r2SCAN's bands and phonons, by Fröhlich's formula run on CaAs2O6 (P63/mcm) finished: Fröhlich coupling α of the more strongly coupled carrier, with r2SCAN's phonons = 5.6